Crystal & Symmetry & Theory & Remark & Result \\
\hline
Rb2Nd2ZrSe6 & C2/m & r2SCAN+rVV10 shifted to the HSE06 gap & - & long-wavelength limit of the optical refractive index n_∞ 2.38; clamped-ion dielectric permittivity ε(∞) 5.66; refractive index n (λ = 589 nm) 2.63; Δn(λ → ∞) 0.220; refractive-index anisotropy at 589 nm 0.358; direct absorption onset at α = 1 μm⁻¹ 2.88 eV \\
Au2SbS2 & C2/m, #12 & r2SCAN+rVV10 & - & elastic tensor component C46 -4.6 GPa \\
K3CeSm3S8 & R-3m, #166 & r2SCAN+rVV10 & - & electron effective mass for density of states calculations 31 m_0; N_C (300 K) 4.3e+21 cm^-3; energy separation between the two lowest conduction bands 0.16 eV; m_h* 1.5 m_0; valence band DOS mass 3.0 m_0; hole effective density of states (Nv) at 300 K 1.3e+20 cm^-3 \\
LuNiGe2 & Cmcm, #63 & r²SCAN & - & main component V_zz of the EFG tensor at Lu 9.39 ×10²¹ V/m²; electric field gradient asymmetry η at the lutetium nucleus 0.15; magnitude of C_Q(Lu) 792 MHz; position of the highest-frequency peak in the lutetium NQR spectrum 169 MHz; main component V_zz of the EFG tensor at Ni -1.45 ×10²¹ V/m²; electric field gradient asymmetry η at the nickel nucleus 0.63 \\
Sr2CuTaO6 & C2/m, #12 & r²SCAN & - & main component V_zz of the EFG tensor at Sr 3.30 ×10²¹ V/m²; electric field gradient asymmetry η at the strontium nucleus 0.96; magnitude of C_Q(Sr) 24.4 MHz; position of the highest-frequency peak in the strontium NQR spectrum 3.74 MHz; main component V_zz of the EFG tensor at Cu -19.5 ×10²¹ V/m²; electric field gradient asymmetry η at the copper nucleus 0.03 \\
Cd2TiO4 & Fd-3m, #227 & r2SCAN shifted to the HSE06 gap & - & long-wavelength limit of the optical refractive index n_∞ 2.06; clamped-ion dielectric permittivity ε(∞) 4.24; refractive index n (λ = 589 nm) 2.11; Abbe number 30; direct absorption onset at α = 1 μm⁻¹ 4.94 eV; calculated absorption onset relative to the band gap 1.01 eV \\
CaLaB & Cmcm & r²SCAN & - & d ln M/d ln V 9.75; bulk modulus B 33.9 GPa \\
Rb2NpS3 & C2/m, #12 & HSE06 & - & calculated E_g (direct) 2.60 eV \\
SmP5O14 & P21/c, #14 & r2SCAN shifted to the HSE06 gap & - & index of refraction at 589 nm for light polarized 29° from the c-axis 1.61; n(589 nm) at 29° from the a axis 1.61; b-axis refractive index at 589 nm 1.63 \\
PbLa2S4 & I-42d, #122 & r²SCAN & - & 3p-projected electron count per S site in the occupied bands 4.7; occupied S 3p band center relative to the valence band maximum -1.77 eV \\
hafnium chloronitride & R-3m, #166 & r2SCAN+rVV10 & - & ⟨q_Bader⟩(Hf) 2.44 e; ⟨q_Bader⟩(N) -1.73 e; ⟨q_Bader⟩(Cl) -0.71 e \\
Ag2AuZn2 & C2/m, #12 & r²SCAN & - & minimum Au–Zn interatomic distance 2.61 Å; minimum Ag–Zn interatomic distance 2.68 Å \\
Ba2InGe2 & P4/mbm & r²SCAN & - & main component V_zz of the EFG tensor at Ba -7.73 ×10²¹ V/m²; electric field gradient asymmetry η at the barium nucleus 0.70; magnitude of C_Q(Ba) 44.1 MHz; position of the highest-frequency peak in the barium NQR spectrum 23.8 MHz; main component V_zz of the EFG tensor at In -8.43 ×10²¹ V/m²; electric field gradient asymmetry η at the indium nucleus 0.00 \\
BaZnMn2F8 & P2/m, #10 & r2SCAN+U & - & hole eff. mass (5° from [101]) 1.6 m_0; hole eff. mass (2° from [10−1]) 39 m_0 \\
Mn2Pd3Ga & Cmmm, #65 & r²SCAN & - & mean Mn Bader volume 11.5 Å3; mean Pd Bader volume 17.7 Å3; mean Ga Bader volume 12.2 Å3 \\
Pd2AgB & R-3m, #166 & r²SCAN & - & shear modulus 37.9 GPa; elastic modulus (E) 104 GPa; Poisson ratio 0.37; density 9.79 g/cc; bulk modulus B 129 GPa; universal anisotropy factor A_U 1.8 \\
WRh2Ir & Ama2, #40 & r²SCAN & - & CIE L* 83; colour parameter a* 0.00; color parameter b* -2; metric chroma C*_ab 2 \\
MgRu2As2 & I4/mmm, #139 & r²SCAN & - & R(450 nm) 42 %; R(550 nm) 49 %; R(633 nm) 41 %; R(650 nm) 40 % \\
Mo4GaSiC2 & P-6m2 & r²SCAN & - & main component V_zz of the EFG tensor at C 0.29 ×10²¹ V/m²; electric field gradient asymmetry η at the carbon nucleus 0.00 \\
HfTiNi2Cu2Al2 & P-4m2, #115 & r²SCAN & - & 3d-projected electron count per Cu site in the occupied bands 9.7; Cu 3d-band center vs. E_F (occupied states) -3.73 eV; 3p-projected electron count per Al site in the occupied bands 2.7; Al 3p-band center vs. E_F (occupied states) -3.35 eV \\
Tb5Ge3C & P63/mcm, #193 & r²SCAN & - & ⟨q_Bader⟩(Tb) 1.52 e; ⟨q_Bader⟩(Ge) -1.86 e; ⟨q_Bader⟩(C) -2.01 e \\
NaEuGdH6 & P3, #143 & r²SCAN & - & main component V_zz of the EFG tensor at Na 1.09 ×10²¹ V/m²; electric field gradient asymmetry η at the sodium nucleus 0.00; magnitude of C_Q(Na) 2.75 MHz; position of the highest-frequency peak in the sodium NQR spectrum 1.37 MHz; main component V_zz of the EFG tensor at Eu -0.92 ×10²¹ V/m²; electric field gradient asymmetry η at the europium nucleus 0.00 \\
CaAu2Zn3 & P6/mmm, #191 & r²SCAN & - & minimum Au–Zn interatomic distance 2.68 Å; minimum Ca–Au interatomic distance 3.12 Å \\
Mn5Co6As & Immm, #71 & r²SCAN & - & minimum Mn–Co interatomic distance 2.45 Å; minimum Co–As interatomic distance 2.46 Å \\
RbCd(CO3)F & P-6m2 & r²SCAN & - & 2p-projected electron count per O site in the occupied bands 4.8; occupied O 2p band center relative to the valence band maximum -3.03 eV; 2p-projected electron count per F site in the occupied bands 5.8; occupied F 2p band center relative to the valence band maximum -3.05 eV \\
magnesium telluride & Pm-3n, #223 & r2SCAN+rVV10 & - & energy spacing of the two uppermost valence bands 0.00 eV \\
Ti6SiN4 & Cmcm & r²SCAN & metallic, and in good metals electrons carry most of the heat & electronic part of the thermal conductivity at 300 K derived from the electrical resistivity via the W–F law 12 W/(m·K); K/G 1.66; longitudinal acoustic velocity 8.89 km/s; transverse wave speed c_T 5.14 km/s; mean acoustic wave velocity 5.70 km/s; Debye temp. 761 K; minimum lattice thermal conductivity 2.1 W/(m·K) \\
Y2NiPt4Al3 & P-4m2 & r²SCAN & - & plasma frequency 3.91 eV; √⟨v_F²⟩ 4.58 ×10⁵ m/s; interconnect figure of merit ρλ 15.4 ×10⁻¹⁶ Ω m²; lowest Drude plasma frequency 2.93 eV; maximum plasma frequency 4.32 eV; ρλ product along the best axis 12.9 ×10⁻¹⁶ Ω m² \\
NbCrFe & Imma, #74 & r²SCAN & - & d ln M/d ln V 2.43; bulk modulus B 185 GPa \\
Sr4ZnFe3O12 & Im-3m & r2SCAN+U & - & plasma frequency 2.73 eV; √⟨v_F²⟩ 3.42 ×10⁵ m/s; interconnect figure of merit ρλ 27.4 ×10⁻¹⁶ Ω m²; degree of transport spin polarisation 58 % \\
RbHgSbCl6 & P312, #149 & r2SCAN+rVV10 & - & 4p-projected electron count per Rb site in the occupied bands 6.0; occupied Rb 4p band center relative to the valence band maximum -9.26 eV; 5d-projected electron count per Hg site in the occupied bands 10; occupied Hg 5d band center relative to the valence band maximum -5.67 eV; 5s-projected electron count per Sb site in the occupied bands 2.0; occupied Sb 5s band center relative to the valence band maximum -6.90 eV \\
ZrNi4B4 & P42/nmc, #137 & r²SCAN & - & product of resistivity and electron mean free path along the least favourable axis 13.9 ×10⁻¹⁶ Ω m² \\